First-principles data

hydroxylated monoclinic ZrO2(-111), with 4.5 bridging OH per nm², surface Zr atom (bonded to 6 O; 1.4 Å below the adsorbate-free surface's top heavy atom) beside intact adsorbed NH3, coverage 0.75 per nm² by PBEsol ΔSCF on r2SCAN+rVV10 geometries (remark: its lab check passed, but had no case like this; a bond of the surface opens; less sure for a transition metal in a compound) → Zr 3d5/2 chemical shift referenced to the substrate's own Zr 3d5/2 line 0.34 eV
α-cristobalite SiO₂(101) slab with single (Q3) silanols at a coverage of 4.9 nm⁻², Zr atom (in C13H17O4Zr; bonded to O and 6 C, and to O of the surface) of the adsorbed product of the step O-Zr(MeCp)2(OMe)* + O3 → O-Zr(MeCp)(OMe)(MeCpO3)* (earlier: Zr(MeCp)2Me(OMe) binds at O-H and loses Me as CH4), θ = 0.61 nm⁻² by HSE06 ΔSCF on r2SCAN+rVV10 geometries (remark: not checked against measurements; the product may have lower forms; less sure for a transition metal in a compound) → core-level Zr 3d5/2 binding-energy shift (relative to Zr bonded to O and 11 C in gaseous Zr(MeCp)2Me(OMe)) 1.49 eV
β-Si₃N₄ (0001) covered by 6.0 F and 6.0 NH per square nanometre, Zr atom (bonded to 4 Cl, and to F of the surface) of intact adsorbed ZrCl4, θ = 0.67 nm⁻² by HSE06 ΔSCF on r2SCAN+rVV10 geometries (remark: not checked against measurements; less sure, as electrons probably drifted into a level that the hole pulls down; less sure for a transition metal in a compound) → ΔEB(Zr 3d5/2) relative to Zr bound to 4 Cl in ZrCl₄(g) -1.11 eV
bare Ge(100), with buckled dimers (p(2×2)), Zr atom (bonded to 4 Cl, and to Ge of the surface) of intact adsorbed ZrCl4, coverage 0.78 per nm² by PBEsol ΔSCF on r2SCAN+rVV10 geometries (remark: not checked against measurements; less sure, as electrons probably drifted into a level that the hole pulls down; less sure for a transition metal in a compound) → ΔEB(Zr 3d5/2) relative to Zr bound to 4 Cl in ZrCl₄(g) -3.11 eV
hydroxylated h-La₂O₃(0001) with 10.0 OH nm⁻², Zr atom (in C7H12NOZr; bonded to O, N and 5 C, and to 3 O of the surface) of the adsorbed product of the step O-Zr(C5H5)(NMe2)2* + H2O → O-Zr(C5H5)(NMe2)(OH)* + HNMe2 (earlier: ZrCp(NMe2)3 binds at O-H and loses NMe2 as HNMe2), θ = 0.83 nm⁻² by PBEsol ΔSCF on r2SCAN+rVV10 geometries (remark: not checked against measurements; one of several forms of this termination; the surface is metastable, as it has a lower form; the product may have lower forms; a little less sure, as it converged slowly; less sure for a transition metal in a compound) → ΔEB(Zr 3d5/2) referenced to Zr bonded to 3 N and 5 C in gas-phase CpZr(NMe2)3 -0.81 eV
hydroxylated α-Al₂O₃(0001) surface with 15.3 bridging OH groups per nm², Zr atom (in C7H11NZr; bonded to N and 5 C, and to 3 O of the surface) of the adsorbed product of the step O-H* + O-Zr(C5H5)(NMe2)2* → (O)2Zr(C5H5)(NMe2)* + HNMe2 (earlier: ZrCp(NMe2)3 binds at O-H and loses NMe2 as HNMe2), θ = 0.73 nm⁻² by r2SCAN ΔSCF on r2SCAN+rVV10 geometries (remark: not checked against measurements; the product may have lower forms; less sure for a transition metal in a compound) → ΔEB(Zr 3d5/2) referenced to Zr bonded to 3 N and 5 C in gas-phase CpZr(NMe2)3 0.03 eV, initial-state part of the Zr 3d5/2 shift (relative to Zr bonded to 3 N and 5 C in gaseous ZrCp(NMe2)3) 0.53 eV, final-state (screening) part of the Zr 3d5/2 shift (relative to Zr bonded to 3 N and 5 C in gaseous ZrCp(NMe2)3) -0.50 eV